Simulation summary

formula	space group	system	method	E_f (5 nm NP, from slabs relaxed by MLIP, not DFT) [eV per atom]
magnesium hafnium boride (Mg3HfB4)	P-6m2, hexagonal	-	PBEsol, with faces that a learned potential relaxed and DFT didn't	-0.263
CrB-type LaGa	Cmcm	-	r2SCAN, with faces that a learned potential relaxed and DFT didn't	-0.467
Ti3Cd2 intermetallic	P-3m1, trigonal	face: (0 0 1)	r2SCAN, with faces that a learned potential relaxed and DFT didn't	0.239
cesium calcium fluoride (Cs2CaF4)	I4/mmm, tetragonal	-	r2SCAN, with faces that a learned potential relaxed and DFT didn't	-3.431
Cd3Zn intermetallic	P6_3/mmc, hexagonal	face: (0 0 1)	r2SCAN, with faces that a learned potential relaxed and DFT didn't	0.171
trigonal Mg3Bi2	-	face: (0 0 1)	r2SCAN, with faces that a learned potential relaxed and DFT didn't	-0.202
Ni12Sn3Te2	C2/m	-	r2SCAN, with faces that a learned potential relaxed and DFT didn't	-0.005
SrZrF6	Cmme	-	r2SCAN, with faces that a learned potential relaxed and DFT didn't	-4.102
BaGaSiH	P3m1, trigonal	face: (0 0 1)	r2SCAN, with faces that a learned potential relaxed and DFT didn't	-0.382
cesium neodymium telluride (CsNdTe4)	P4/nbm, tetragonal	face: (0 0 1)	r2SCAN+rVV10, with faces that a learned potential relaxed and DFT didn't	-1.036
Eu3O4Br	P4/mmm, tetragonal	-	r2SCAN, with faces that a learned potential relaxed and DFT didn't	-2.801
hexagonal Gd2O2S	P-3m1, trigonal	-	r2SCAN, with faces that a learned potential relaxed and DFT didn't	-3.277
SrN2	I4/mmm	-	r2SCAN, with faces that a learned potential relaxed and DFT didn't	-0.564
cesium iron fluoride (CsFeF4)	P4/mmm, tetragonal	-	r2SCAN, with faces that a learned potential relaxed and DFT didn't	-2.776
Zr2As3Se	P4/nmm, tetragonal	-	r2SCAN, with faces that a learned potential relaxed and DFT didn't	-0.922
CaSn2P2	R-3m	-	r2SCAN+rVV10, with faces that a learned potential relaxed and DFT didn't	-0.515